First-principles data

La4PTeSe2 [P2/m, #10] by r2SCAN+rVV10 -> calculated band gap 0.0 eV
K3TlBe2F8 [P-3m1] by r2SCAN shifted to the HSE06 gap -> refractive index at long wavelengths 1.47, electronic permittivity 2.15, refractive index at 589 nm 1.48, birefringence at long wavelengths 0.005, birefringence at 589 nm 0.002, Abbe number 48
Mg4Ni3Sn8 [P-4m2, #115] by r2SCAN meta-GGA -> mean Bader charge (Mg) 1.56 e, mean Bader charge (Ni) -0.93 e, mean Bader charge (Sn) -0.43 e
Pd4SnGe [Pnma] by r2SCAN meta-GGA -> volume 16 Å³/atom
C21H44LiN3Si2 [P1, #1] by r2SCAN+rVV10 -> electron mass (at 16° from b) 0.78 m_e, electron mass (at 8° from a) 0.95 m_e, electron mass (normal to the ab plane) 2.8 m_e
BaCeCuSe3 [Cmcm, #63] by r2SCAN+rVV10 shifted to the HSE06 gap -> refractive index at 589 nm (along a) 2.51, refractive index at 589 nm (along b) 2.42, refractive index at 589 nm (along c) 2.52
AmSeS [P2_1/c, #14] by r2SCAN meta-GGA -> sizes of spin moments (with spin-orbit coupling, Am) 5.83 μB, sizes of spin moments (with spin-orbit coupling, S) 0.12 μB, net spin moment (with spin-orbit coupling) 5.99 μB per formula unit
CdAlBO4 [I-4, #82] by r2SCAN meta-GGA -> electron mass (in the ab plane) 0.45 m_e, electron mass (along c) 0.46 m_e
KPdHCl6 [P-1, #2] by r2SCAN+rVV10 shifted to the HSE06 gap -> calculated onset above band gap 0.11 eV, onset of direct absorption at 10 per μm 2.44 eV, direct absorption at 589 nm 0.00 per μm, efficiency of an ideal solar cell 0.5 μm thick by direct absorption 16.4 %
AlHf4S8 [F-43m, #216] by r2SCAN meta-GGA -> absorption of a small sphere in water (400 to 700 nm) 3.9 μm²/μm³, absorption of a small sphere in water (700 to 1350 nm) 17 μm²/μm³
HgBeSe2 [I-42d, #122] by r2SCAN shifted to the HSE06 gap -> refractive index at 589 nm (across c) 3.21, refractive index at 589 nm (along c) 2.94
LiIO3 [P63] by r2SCAN meta-GGA -> gap slope with pressure -75.5 meV/GPa, calculated gap slope with log volume 2.57 eV, calculated least direct gap slope with log volume 2.47 eV, hydrostatic bulk modulus 34.1 GPa [experimental value: bulk modulus 33.5 GPa]